W replacing Al at the (112)[1-10] STGB in θ-CuAl2, one solute atom per 0.83 nm²
functional: RPBE
remark: not checked against measurements
segregation energy from a substitutional site in bulk CuAl2 (negative if bound) (most stable site): -0.61 eV